Compound & System & Functional & Remark & Result \\
\hline
H_i defect in amorphous In-Ga-Zn oxide, cation ratio In:Ga:Zn = 2:1:3 & S1 (162-atom structural model) & HSE06 (relaxed in HSE06) + transition-state theory with r2SCAN prefactors & a learned potential made the glass; the activation energy is too high, to judge by measurements & log10 of the diffusivity's Arrhenius prefactor in cm²/s (charge +1, 100 to 400 °C) -1.4 \\
interstitial H in amorphous In2O3 & 180-atom sample no. 6 & HSE06 + transition-state theory with r2SCAN prefactors & a learned potential made the glass; the activation energy is too high, to judge by measurements & log10 of the diffusivity's Arrhenius prefactor in cm²/s (charge +1, 100 to 400 °C) -1.7 \\
oxygen vacancy in 3:1:2 amorphous In-Ga-Zn oxide (In:Ga:Zn cation ratio) & S4 (168-atom structural model) & DD-PBE0 + transition-state theory with r2SCAN prefactors & a learned potential made the glass; not checked against measurements; corrected for the glass's own relaxation & log10 of the diffusivity's Arrhenius prefactor in cm²/s (charge +2, 100 to 400 °C) -0.2 \\
interstitial H in amorphous In-Ga oxide (In:Ga = 1:2) & 180-atom sample no. 8 & DD-PBE0 + transition-state theory with r2SCAN prefactors & a learned potential made the glass; the activation energy is too high, to judge by measurements & log10 of the diffusivity's Arrhenius prefactor in cm²/s (charge +1, 100 to 400 °C) -0.9 \\